Simulation summary

| Compound | Symmetry | System | Method | Near-Fermi-level density of states (DOS, window half-width ≈ 0.4 eV) [states/eV per atom] |
|---|---|---|---|---|
| Si6GeCSn4 | C2 | -1.2% biaxial strain in the (001) plane | TPSS | 0.137 |